{"formula": "delafossite cuprous aluminate", "sg": "R-3m, rhombohedral", "xc": "the study of doping limits (r2SCAN, against HSE06's band edges)", "EC − EF at the n-type doping limit [eV]": 1.29, "EF − EV at the p-type doping limit [eV]": -1.52}
{"formula": "Sc2TeSe2", "sg": "Immm, orthorhombic", "xc": "the study of doping limits (r2SCAN+rVV10, against HSE06's band edges)", "EC − EF at the n-type doping limit [eV]": -0.41, "EF − EV at the p-type doping limit [eV]": 0.15, "lesser of the p-type doping limit above EV and the n-type doping limit below EC [eV]": -0.41}